Simulation summary

gaseous Ti(NHtBu)(OMe)3⁻, doublet, anion of: (tert-butylamido)trimethoxotitanium / ωB97X-D3(BJ) / net atomic charge of titanium in the Hirshfeld scheme 0.46 e / Hirshfeld population charge on the tert-butylamido ligand -0.35 e / algebraically smallest sum of Hirshfeld atomic charges over one CH₃O ligand -0.40 e / highest Hirshfeld charge on a methoxy ligand -0.36 e / Hirshfeld spin population on the Ti atom 0.89 / Hirshfeld spin population of the NHtBu ligand 0.05
gaseous Ti(SiH3)(NMe2)3, name: tris(dimethylamido)(silyl)titanium / ωB97X-D3(BJ) / net atomic charge of titanium in the Hirshfeld scheme 0.40 e / total charge of the silyl moiety in the Hirshfeld scheme -0.23 e / Hirshfeld charge on each NMe2 ligand -0.06 e